LaRb3F6 [No. 12]; r2SCAN; electron band mass 0.56 m_0
Sb2Se2Te [R-3m], -3% uniaxial strain along [11-20]; rVV10; energy relative to the unstrained structure 4.844 meV per atom; uniaxial stress (+ tensile, − compressive) -1.755 GPa
Ga3Cu2InO6 [No. 12]; PBEsol (remark: doubtful: the cell and its end members may not have kept one structure); alloy formation enthalpy from the R-3m parent compounds CuGaO2 and InGaO2 80.72 meV per atom
Zn3Mg3Se4Te2 [No. 156]; PBEsol; bulk modulus K 50 GPa
TaCa2RbO5 [No. 71]; r2SCAN; calculated Eg (direct) 3.828 eV
KSiO2H [No. 63], in the KCO2H lattice; HSE06; calculated band-gap energy 3.06 eV
BiLu3O3 [No. 12]; PBEsol; formation energy -2.77 eV/atom
AlGaCu [No. 216]; HSE06; wavenumber of the lowest-lying optical phonon at the Brillouin zone centre (negative if imaginary) 184.8 cm⁻¹
BaCsN3O6 [No. 146]; HSE06; bulk modulus K 14 GPa
LaYSe3 [Fdd2]; r2SCAN; electron band mass 0.55 m_0
scheelite-type LuVO4 [I41/a], +2.4% biaxial strain in the (110) plane; HSE06; calculated Eg (direct) 4.061 eV [lab value: unstrained LuVO4 (I41/amd): band gap 3.8 eV (single crystal)]
Pb5SnFe6 [No. 44]; r2SCAN; mass density 10.22 g/cm³; average nearest-neighbor distance 2.724 Å; lattice parameter a 5.475 Å; lattice parameter b 9.322 Å; lattice parameter c 9.486 Å; average distance d_avg from Sn to the 6 nearest atoms 2.772 Å